Simulation summary

PBE0-D3(BJ)/SMD//B3LYP-D4 run on Si–O bond-breaking reaction of water with Si(OSiH₃)₂(OH)-OSiH₃ (a cluster mimicking SiO₂) promoted by F⁻(aq), 3 additional explicit water molecules, 1 M etchant, associative mechanism (remark: this method missed its lab check; the change with temperature is unreliable) finished: log10 of the Eyring rate constant per bond (s⁻¹) at 80 °C and 1 M etchant = 0.4
LC-ωPBE-D3(BJ)/SMD//B3LYP-D4 run on wet-etch step in which aqueous OH⁻ breaks the Si-Ge bond of the SiGe cluster model Si(OH)₃-GeH₃, 3 additional explicit water molecules, 1 M etchant, associative mechanism (remark: this method missed its lab check; the change with temperature is unreliable; ωB97M-V's barriers for Ge and SiGe are far above those from measured etch rates) finished: log10 of the Eyring rate constant per bond (s⁻¹) at 80 °C and 1 M etchant = 4.5